Computed values

Be2Zn3S4Se (R3m), neutral Se-on-S antisite (site 2 of 4), 40-atom cell, from the pure elements | PBEsol | formation energy 0.6 eV
TiMoCo6 (P-6m2, no. 187), neutral cobalt monovacancy (site 1 of 2), 24-atom cell, from the pure elements | SevenNet-0 (machine-learned potential) | formation energy 1.5 eV
Hf2TiN3 (I4/mmm), neutral Hf vacancy, 30-atom cell, from the pure elements | PET-MAD-S 1.6 (machine-learned potential) | formation energy 2.2 eV
ordered ZnSe0.5Te0.5 (Cm, no. 8), neutral oxygen in an interstitial position, under -1.5% of biaxial strain in the (11-20) plane, 32-atom cell, from the pure elements | r²SCAN+rVV10 (remark: doubtful: it includes the strain energy of another functional's geometry) | formation energy -0.2 eV
W4Ge3Si5 (Amm2), neutral W vacancy (next to 6 Ge and 4 Si), 24-atom cell, from the pure elements | r²SCAN+rVV10 (remark: doubtful: it includes the strain energy of another functional's geometry) | formation energy 2.8 eV
HfTi5N6 (P-3m1, no. 164), neutral titanium monovacancy (site 1 of 3), 48-atom cell, from the pure elements | PBEsol | formation energy 4.0 eV
GeSi5N8 (Pm), neutral N vacancy (site 8 of 8), 28-atom cell, from the pure elements | optB88-vdW (remark: doubtful: it includes the strain energy of another functional's geometry) | formation energy 5.7 eV
Zr2OsCu (P4/mmm), neutral Zr-on-Cu antisite, 32-atom cell, from the pure elements | PET-MAD-S 1.6 (machine-learned potential) | formation energy 1.2 eV
ε-ZrH2 (I4/mmm), neutral Zr vacancy, 24-atom cell, H-rich | PBEsol (remark: doubtful: the cell, or its vacuum, may be too small for this result) | formation energy 1.3 eV
NaLaBiI (P4/mmm, no. 123), neutral iodine monovacancy, 32-atom cell, from the pure elements | PBEsol+D3 (remark: doubtful: it includes the strain energy of another functional's geometry) | formation energy 4.1 eV
LaIn2N3 (P-3m1, no. 164), neutral indium-on-lanthanum antisite, 24-atom cell, from the pure elements | PBEsol | formation energy 3.0 eV
AlGaNP (R3m, no. 160), neutral phosphorus monovacancy, 28-atom cell, from the pure elements | PBE+D3(BJ) (remark: doubtful: it includes the strain energy of another functional's geometry) | formation energy 1.5 eV